First-principles data

Within ωB97M-V//ωB97X-D3(BJ), the gas-phase dissociative electron attachment e⁻ + BH3 → BH2⁻ + H (remark: not checked against measurements; a ground state's spin is unsure) is found to have a thermochemical onset at 0 K of 4.25 eV.

the gas-phase dissociative electron attachment e⁻ + GaMe2(StBu) → GaMe(StBu)⁻ + CH3 was studied in r2SCAN-D4//ωB97X-D3(BJ) (remark: not checked against measurements), where its thermochemical onset at 0 K equals 1.36 eV.

Within r2SCAN-D4//ωB97X-D3(BJ), the gas-phase dissociative ionization e⁻ + Cu(acac)2 → Cu(acac) + acac⁺ (rearranged) + 2 e⁻ (acac: acetylacetonato) (remark: not checked against measurements) is found to have a thermochemical onset at 0 K of 11.88 eV.

the gas-phase dissociative ionization e⁻ + RhOF2 → RhF2 + O⁺ + 2 e⁻ was studied in B2GP-PLYP-D3(BJ)//ωB97X-D3(BJ) (remark: not checked against measurements), where its thermochemical onset at 0 K equals 17.12 eV.

Within r2SCAN-D4//ωB97X-D3(BJ), the gas-phase dissociative electron attachment e⁻ + GeMeBr → GeBr + CH3⁻ (remark: not checked against measurements) is found to have a thermochemical onset at 0 K of 2.61 eV.

the gas-phase dissociative ionization e⁻ + TiCpF2 → TiF2 + Cp⁺ + 2 e⁻ was studied in ωB97M-V//ωB97X-D3(BJ) (remark: not checked against measurements), where its thermochemical onset at 0 K equals 12.43 eV.

Within PBE0-D3(BJ)//ωB97X-D3(BJ), the gas-phase dissociative ionization e⁻ + Si(vinyl)2 → Si(vinyl) + C2H3⁺ + 2 e⁻ (remark: not checked against measurements) is found to have a thermochemical onset at 0 K of 12.20 eV.

the gas-phase ion-pair dissociation e⁻ + AlH2(NH3) → AlH(NH3)⁺ + H⁻ + e⁻ was studied in PBE0-D3(BJ)//ωB97X-D3(BJ) (remark: not checked against measurements), where its thermochemical onset at 0 K equals 8.39 eV.